DFT results

r²SCAN+rVV10 predicts that C6H4O2NCl (space group P-1) has an average net Bader charge per C atom of 0.49 e, an average net Bader charge per H atom of 0.26 e, an average net Bader charge per O atom of -1.24 e, an average net Bader charge per N atom of -1.29 e and an average net Bader charge per Cl atom of -0.23 e.
r²SCAN+rVV10 gives C11H14Cl2O (space group P21, monoclinic) an average net Bader charge per C atom of 0.09 e, an average net Bader charge per H atom of 0.04 e, an average net Bader charge per O atom of -1.20 e and an average net Bader charge per Cl atom of -0.23 e.
r²SCAN predicts that Mn3RuPt12 (space group P4/mmm, tetragonal) has an average net Bader charge per Mn atom of 1.12 e, an average net Bader charge per Ru atom of 0.62 e and an average net Bader charge per Pt atom of -0.33 e.
r²SCAN gives YMnAl3 (space group Pnma, orthorhombic) an average net Bader charge per Y atom of 1.50 e, an average net Bader charge per Mn atom of -2.15 e and an average net Bader charge per Al atom of 0.22 e.
r²SCAN gives RuIn2 (space group P4/mmm, tetragonal) an average net Bader charge per Ru atom of -0.75 e and an average net Bader charge per In atom of 0.38 e.
r²SCAN+rVV10 gives Cs3Ca2SnCl9 (space group P-3m1, trigonal) an average net Bader charge per Cs atom of 0.89 e, an average net Bader charge per Ca atom of 1.58 e, an average net Bader charge per Sn atom of 1.37 e and an average net Bader charge per Cl atom of -0.80 e.
r²SCAN predicts that Sr2ScAlO5 (space group Ima2, orthorhombic) has an average net Bader charge per Sr atom of 1.60 e, an average net Bader charge per Sc atom of 2.07 e, an average net Bader charge per Al atom of 2.55 e and an average net Bader charge per O atom of -1.56 e.
r²SCAN+rVV10 predicts that LiSr2InI6 (space group R3) has an average net Bader charge per Li atom of 0.91 e, an average net Bader charge per Sr atom of 1.55 e, an average net Bader charge per In atom of 0.62 e and an average net Bader charge per I atom of -0.77 e.
r²SCAN predicts that Ba3RhAg (space group P21/m, monoclinic) has an average net Bader charge per Ba atom of 0.95 e, an average net Bader charge per Rh atom of -1.24 e and an average net Bader charge per Ag atom of -1.60 e.
r²SCAN gives Ba9Pt2Au4 (space group P-3c1, trigonal) an average net Bader charge per Ba atom of 1.07 e, an average net Bader charge per Pt atom of -1.82 e and an average net Bader charge per Au atom of -1.49 e.
r²SCAN+rVV10 gives Cs2ZnHfS4 (space group Fddd, orthorhombic) an average net Bader charge per Cs atom of 0.83 e, an average net Bader charge per Zn atom of 0.85 e, an average net Bader charge per Hf atom of 2.04 e and an average net Bader charge per S atom of -1.14 e.
r²SCAN gives Sr2CoRhIn4 (space group Amm2, orthorhombic) an average net Bader charge per Sr atom of 1.34 e, an average net Bader charge per Co atom of -0.55 e, an average net Bader charge per Rh atom of -1.16 e and an average net Bader charge per In atom of -0.24 e.
r²SCAN predicts that RbNaV2O6 (space group C2/c, monoclinic) has an average net Bader charge per Rb atom of 0.88 e, an average net Bader charge per Na atom of 0.90 e, an average net Bader charge per V atom of 2.25 e and an average net Bader charge per O atom of -1.05 e.
r²SCAN predicts that Fe2PtAl (space group F-43m, cubic) has an average net Bader charge per Fe atom of 0.16 e, an average net Bader charge per Pt atom of -2.29 e and an average net Bader charge per Al atom of 1.98 e.
r²SCAN predicts that Ba3Cu2Ga9 (space group Immm, orthorhombic) has an average net Bader charge per Ba atom of 1.15 e, an average net Bader charge per Cu atom of -0.28 e and an average net Bader charge per Ga atom of -0.32 e.
r²SCAN predicts that Zr3Cu (space group Imm2, orthorhombic) has an average net Bader charge per Zr atom of 0.49 e and an average net Bader charge per Cu atom of -1.48 e.
r²SCAN gives CaAgPdF6 (space group C2/c, monoclinic) an average net Bader charge per Ag atom of 0.91 e, an average net Bader charge per Ca atom of 1.69 e, an average net Bader charge per Pd atom of 1.54 e and an average net Bader charge per F atom of -0.69 e.
r²SCAN gives Ag6InGa (space group R-3, rhombohedral) an average net Bader charge per Ag atom of -0.12 e, an average net Bader charge per In atom of 0.44 e and an average net Bader charge per Ga atom of 0.28 e.
r²SCAN+rVV10 predicts that Hg2IrBr8 (space group C2/m, monoclinic) has an average net Bader charge per Hg atom of 0.73 e, an average net Bader charge per Ir atom of 0.82 e and an average net Bader charge per Br atom of -0.29 e.
r²SCAN+rVV10 predicts that AsSBr (space group P21/c, monoclinic) has an average net Bader charge per As atom of 0.94 e, an average net Bader charge per S atom of -0.55 e and an average net Bader charge per Br atom of -0.39 e.
r²SCAN gives Hf2IrGa (space group P21/m, monoclinic) an average net Bader charge per Hf atom of 1.66 e, an average net Bader charge per Ir atom of -2.42 e and an average net Bader charge per Ga atom of -0.89 e.
r²SCAN predicts that KNa3Ag2As2 (space group Pm) has an average net Bader charge per K atom of 0.72 e, an average net Bader charge per Na atom of 0.82 e, an average net Bader charge per Ag atom of -0.28 e and an average net Bader charge per As atom of -1.31 e.
r²SCAN gives Sc2(SeO4)3 (space group P21/c, monoclinic) an average net Bader charge per Sc atom of 2.22 e, an average net Bader charge per Se atom of 3.10 e and an average net Bader charge per O atom of -1.14 e.
r²SCAN+rVV10 predicts that CdBeTe2 (space group I-42d, tetragonal) has an average net Bader charge per Cd atom of 0.59 e, an average net Bader charge per Be atom of 1.55 e and an average net Bader charge per Te atom of -1.07 e.